Computed values

| formula | symmetry | case | functional | remark | activation energy for net-transport (not tracer) diffusion of Y at 300 °C [eV] | log10 of the mass-transport (non-tracer) diffusion coefficient of Y in cm²/s at 100 °C | log10 of the mass-transport (non-tracer) diffusion coefficient of Y in cm²/s at 300 °C | log10 of the mass-transport (non-tracer) diffusion coefficient of Y in cm²/s at 400 °C |
|---|---|---|---|---|---|---|---|---|
| Al2Y | Fd-3m | stoichiometric crystal | RPBE + transition-state theory with r2SCAN vibrations | the same calculation in r2SCAN missed its lab check on diffusion in compounds; a lower path may exist | 2.17 | -31.4 | -21.3 | -18.5 |